DFT results

Formula  Case  Functional  Remark  Stable charge across the gap of β-Ga2O3 [e]
missing O atom near the interface of noncrystalline Al₂O₃ with the β-Ga₂O₃(-201) surface  3.7 Å into the amorphous Al2O3 from interface 1, at a site bonded to 3 Al  DFT-HSE06  one site in one model; shallow levels aren't counted; a lower structure may be missing  2